Simulation summary

Within LAK on r2SCAN geometries, an In atom (bonded to 5 O; 3.10 Å from the defect) at an O vacancy holding one H (charge +1; as H on metal; the missing O was bonded to 1 Ga and 2 Zn; nearest metals Ga at 1.8 Å, Zn at 2.1 Å, Zn at 2.8 Å, In at 3.1 Å and Ga at 3.7 Å) in low-density amorphous InGaZnO$_4$ (4.75 g/cm³) (remark: such values missed their lab check, which had only other elements; a learned potential made the glass) is found to have a C_Q(¹¹⁵In) of -136 MHz.